Computed values

MS2 run on Mo2P4TaW (Pmm2, #25) finished: electronic density of states near the Fermi level (within about 0.4 eV) = 0.423 states/eV per atom
DFT (LDA) run on SeSnTe, nanosheet, bilayer, 0° twist, Te atop Te finished: electronic density of states near the Fermi level (within about 0.2 eV) = 0.352 states/eV per atom
DFT-PBE run on AgKO6Ta2 (P4/mmm, #123), (2,2) superlattice finished: ρ_calc = 7.798 g/cm³, ⟨d_NN⟩ = 2.167 Å, a = 4.009 Å, cell parameter along the c axis = 16.03 Å, mean bond length at the K site for 12-fold coordination = 2.838 Å, mean bond length at the Ag site for 12-fold coordination = 2.831 Å
PET-OMat-S+D3(BJ) (machine-learned potential) run on InS, sheet, two layers, turned 180°, S over a hollow finished: adhesion energy between the two layers = 0.281 J/m2